First-principles data

Formula; Space group; System; Theory; Cleaving energy [J/m²]
TiBr3 (titanium tribromide); R-3, rhombohedral; 2D form, 1 layer; PBE+D3(BJ); 0.26
PtS2SeSnTe; Pm, monoclinic; 2D form, 2 layers; PBE+D3(BJ); 0.51
SSb2Te2; R3m, rhombohedral; 2D form, 2 layers; PET-MAD-S 1.6+D3(BJ) (machine-learned potential); 0.42
ordered PdTe0.5Se1.5; P2_1, monoclinic; 2D form, 2 layers; rev-vdW-DF2; 0.53
BiBr2Cl2Li; Cmmm, orthorhombic; 2D form, 2 layers; r2SCAN+rVV10; 0.23
Hf2S6Zr; C2/m, monoclinic; 2D form, 2 layers; PBE+D3(BJ); 0.41
ε-gallium telluride; P-6m2, hexagonal; 2D form, 2 layers; PET-OMat-S+D3(BJ) (machine-learned potential); 0.31
HfNPPb; R3m, rhombohedral; 2D form, 2 layers; PBE+D3(BJ); 0.73